First-principles data

Compound	Symmetry	Method	Result	experiment
tetragonal intermetallic Sr2Ag3ZnAl4	P-4m2	r²SCAN	width of the hyperbolic region 0.00 eV; ⟨ε_2^inter⟩ (800–2500 nm) 28	-
hexagonal YHAt2	P63/mmc	r²SCAN+rVV10	calculated energy gap 2.75 eV	-
HfCuSn	P63mc	r²SCAN	incompressibility 115 GPa	-
monoclinic disodium disilicate (Na2Si2O5)	P21/c	r²SCAN	ΔH_f -2.72 eV per atom	formation enthalpy -2473.6 kJ/mol (monoclinic, 298 K)
orthorhombic cesium potassium beryllium hydride (CsKBeH4)	Cmcm	r²SCAN	calculated smallest valence-to-conduction band separation at the same k-point 4.27 eV	-
Sr2IrZn3Ge4	P-4m2	r²SCAN	zz component of the Sr electric-field-gradient tensor in its principal axis system 1.26 ×10²¹ V/m²; EFG asymmetry parameter η at the Sr site 0.60; unsigned quadrupole coupling constant (QCC) of Sr 9.26 MHz; highest Sr NQR frequency 1.50 MHz	-
rhombohedral intermetallic Y2NbRh3	R-3m	r²SCAN	average Bader volume per Y atom 15.0 Å³; average Bader volume per Nb atom 16.2 Å³; average Bader volume per Rh atom 21.9 Å³	-
CsRuH2Cl8	C2/m	r²SCAN+rVV10	CBM effective mass 3.80 mₑ	-